Task: estimate the r2SCAN meta-GGA result for Na₂HoSbS₄ (P2/m, no. 10).
Answer: energy spacing of the two uppermost valence bands 1.54 eV

Q: What does r2SCAN meta-GGA give for BaBiBS4 (C2/m)?
A: The energy spacing of the two uppermost valence bands is 0.19 eV.

Q: What does r²SCAN+U give for InMoO₄ (P3̄m1, no. 164)?
A: The energy spacing of the two uppermost valence bands is 1.18 eV.

Q: What does r²SCAN+rVV10 give for NaSrInBr₄ (Imma, no. 74)?
A: The energy spacing of the two uppermost valence bands is 0.00 eV.

Task: estimate the r2SCAN meta-GGA result for Rb₂ThUN₄ (P2/m, no. 10).
Answer: energy spacing of the two uppermost valence bands 0.39 eV

Q: What does r2SCAN meta-GGA give for Sn3BrF5 (P21/c)?
A: The energy spacing of the two uppermost valence bands is 0.00 eV.

Task: estimate the r²SCAN+rVV10 result for olivine-type Ca₂GeS₄.
Answer: energy spacing of the two uppermost valence bands 0.00 eV

Task: estimate the r²SCAN+rVV10 result for Cs₄Rb₂SbAs (P6̄m2, no. 187).
Answer: energy spacing of the two uppermost valence bands 0.04 eV